We ran AM05 on a neutral Zn interstitial in Mg2Zn4S3Se3 (space group Pm) (24-atom cell) and found that its calculated widest gap near the Fermi level is 0.667 eV and its calculated gap between filled and empty levels is 0.295 eV.

When Si substituting for P (site 1 of 3) in In3P2As (space group P1) (1 in 12) is calculated with r²SCAN+D4, the calculated widest gap near the Fermi level is 0.689 eV and the calculated gap between filled and empty levels is 0.000 eV.

We ran HSE06 on a neutral native Ga interstitial in Al2GaN5Sc2 (space group Imm2) (50-site supercell) and found that its calculated widest gap near the Fermi level is 1.503 eV and its calculated gap between filled and empty levels is 0.000 eV.

When a Bi-for-Te substitution (next to 3 Cd and 1 Mg) in Cd3HgMgTe5 (space group R3m) (substitution level 1/20) is calculated with r²SCAN+D3(BJ)-ATM (remark: doubtful: the moment doesn't fit the electron count, so bands are partly filled on this k-mesh), the calculated widest gap near the Fermi level is 0.311 eV and the calculated gap between filled and empty levels is 0.000 eV.

We ran HSE06 on a neutral S vacancy (site 2 of 6) in Mg3Pb5S8 (space group Amm2) (32-atom cell) and found that its calculated widest gap near the Fermi level is 1.024 eV and its calculated gap between filled and empty levels is 1.024 eV.

We ran r²SCAN+rVV10 on a Cu-for-Sn substitution in La2O7Sn2 (space group Fd-3m) (substitution level 1/8) and found that its calculated widest gap near the Fermi level is 2.261 eV and its calculated gap between filled and empty levels is 0.363 eV. In experiments on undoped La2O7Sn2 (cubic, Fd-3m), the optical gap is 3.93 eV (hydrothermal powder, 13 nm crystallites, from absorption edge, UV-vis diffuse reflectance).

We ran r²SCAN0 on a neutral vacant B site in AlBN2 (space group P-4m2) (32-site supercell) (remark: doubtful: a hybrid seldom loses a moment, so this one has probably kept a false state from its start) and found that its calculated widest gap near the Fermi level is 2.235 eV, its calculated gap between filled and empty levels is 0.000 eV, its net spin moment of the cell is 0.000 μB and its largest spin moment on one atom is 0.000 μB.

We ran HSE06 on an Ag-for-Sr substitution in tetragonal MoO4Sr (substitution level 1/4) and found that its calculated widest gap near the Fermi level is 3.278 eV, its calculated gap between filled and empty levels is 1.409 eV, its net spin moment of the cell is 1 μB and its largest spin moment on one atom is 0.499 μB.